Calculated properties

Q: What does DFT (r2SCAN) give for ScSn2Zn (P4/mmm, No. 123)?
A: The reflectance at a wavelength of 450 nm is 61 %, the reflectance at a wavelength of 550 nm is 65 %, the reflectance at a wavelength of 633 nm is 69 % and the reflectance at a wavelength of 650 nm is 69 %.

Task: estimate the DFT (r2SCAN) result for AgAu4Zn (C2/m, No. 12).
Answer: reflectance at a wavelength of 450 nm 43 %, reflectance at a wavelength of 550 nm 82 %, reflectance at a wavelength of 633 nm 89 % and reflectance at a wavelength of 650 nm 90 %

Task: estimate the DFT (r2SCAN) result for Nb3PtRh2 (P4/mmm, No. 123).
Answer: reflectance at a wavelength of 450 nm 58 %, reflectance at a wavelength of 550 nm 64 %, reflectance at a wavelength of 633 nm 63 % and reflectance at a wavelength of 650 nm 63 %

Q: What does DFT (r2SCAN) give for YAg7Ga5 (Imm2)?
A: The reflectance at a wavelength of 450 nm is 65 %, the reflectance at a wavelength of 550 nm is 69 %, the reflectance at a wavelength of 633 nm is 72 % and the reflectance at a wavelength of 650 nm is 72 %.